* amorphous InGaZnO4 of low density (5.24 g/cm³), Zn atom (neighbours O at 1.89, 1.92, 2.00 and 2.01 Å; nearest metal Ga at 2.73 Å; 2.33 Å from the defect) at interstitial H (charge 0; as H on metal; nearest metals Zn at 1.7 Å, Zn at 2.3 Å, Zn at 2.9 Å, Ga at 3.1 Å and In at 3.4 Å): LAK on r2SCAN geometries (remark: a learned potential made the glass; the isotropic part lacks core polarization; this form is never the stable one in HSE06) isotropic ⁶⁷Zn hyperfine coupling -13.3 MHz, principal ⁶⁷Zn hyperfine value (smallest in size) -12.4 MHz, principal ⁶⁷Zn hyperfine value (middle in size) -13.1 MHz, principal ⁶⁷Zn hyperfine value (largest in size) -14.4 MHz
* amorphous Ga-Zn oxide (Ga:Zn = 1:5), Zn atom (neighbours O at 1.96, 1.99, 2.00 and 2.02 Å; nearest metal Ga at 2.94 Å; 4.1 Å from the defect) at interstitial H (charge 0; as H on metal; nearest metals Zn at 1.7 Å, Zn at 1.7 Å, Zn at 2.4 Å, Ga at 3.0 Å and Ga at 3.3 Å): LAK on r2SCAN geometries (remark: a learned potential made the glass; the isotropic part lacks core polarization; this form is never the stable one in HSE06) isotropic ⁶⁷Zn hyperfine coupling -7.9 MHz, principal ⁶⁷Zn hyperfine value (smallest in size) -6.4 MHz, principal ⁶⁷Zn hyperfine value (middle in size) -7.7 MHz, principal ⁶⁷Zn hyperfine value (largest in size) -9.8 MHz